Simulation summary

Within r²SCAN on HSE06 geometries, the iron-vacancy pair (Fe_Ga–V_N) in GaN (net charge +1, electron spin 5/2, roughly Cs local symmetry) is found to have a net spin on all the Fe atoms of 3.92 electrons, a net spin on all the Ga atoms of 0.28 electrons and a net spin on all the N atoms of 0.81 electrons.